First-principles data

[MACE-MPA-0 (machine-learned potential)] AgInSTe (No. 24): minimum optical phonon frequency ω_min at the Γ point (imaginary modes negative) = 28.88 cm-1
[GGA-PBEsol] TaV2C (No. 194) (remark: without LO-TO splitting): highest Γ-point phonon frequency = 711 cm-1
[r2SCAN+rVV10] NiPt2Fe (No. 123): magnetization M = 1.28 μ_B/atom
[GW (G0W0@HSE06)] Au3NbSeTe3 (No. 160): calculated energy gap = 1.69 eV
[PET-OMat-S (machine-learned potential)] MgBe2Sb2 (P-3m1): formation enthalpy = 0.04 eV atom⁻¹
[GGA-PBEsol] LiLa2C3O9F (No. 187) (remark: doubtful: two programs disagree under PBEsol): average electron effective mass = 1.60 m0
[r²SCAN] Mg4Au4Al3Ga (P-43m): density of states N(E) averaged over approximately EF ± 0.4 eV = 0.371 states/eV per atom, maximum zone-centre vibrational frequency of the computational cell = 286.3 cm-1, excess enthalpy over a mechanical mixture of F-43m MgAuGa and F-43m MgAuAl = -1.368 meV per atom
[r2SCAN+D3(BJ)] PtPdTe3S (No. 8): density of states N(E) averaged over approximately EF ± 0.4 eV = 0.421 states/eV per atom, maximum zone-centre vibrational frequency of the computational cell = 248.6 cm-1
[r2SCAN+rVV10] NiTa2S6 (P42/mnm): density of states N(E) averaged over approximately EF ± 0.4 eV = 0.410 states/eV per atom
[HSE] VZn3 (No. 194): density of states N(E) averaged over approximately EF ± 0.2 eV = 0.224 states/eV per atom, largest on-site spin moment = 1.558 μB
[rev-vdW-DF2] Ba3Ti2S6 (I4/mmm), -0.5% biaxial strain in the (001) plane: density of states N(E) averaged over approximately EF ± 0.4 eV = 0.630 states/eV per atom, spin polarization near the Fermi level = 9.75 %, largest on-site spin moment = 0.127 μB
[r2SCAN+rVV10] CoGa2 (No. 123), (110)-plane biaxial strain: +2%: mean atomic volume = 14.8 Å³ per atom
[HSE] ZrTa2SiC2 (No. 186): calculated energy gap = 0.00 eV
[GGA-PBEsol] moganite (silica) (No. 15): one-third of the trace of the high-frequency dielectric tensor = 2.464, static refractive index n(0) averaged over directions = 1.570; vs expt.: SiO2 (phase not stated): refractive index = 1.54 (powder, filler pigment); SiO2 (α-quartz, P3121): electronic permittivity = 2.4
[HSE] CuTiGe (No. 139): density of states N(E) averaged over approximately EF ± 0.2 eV = 0.256 states/eV per atom
[r²SCAN] TlLaSTe (R3m), on the lattice of KLaSTe: calculated min. direct gap = 2.474 eV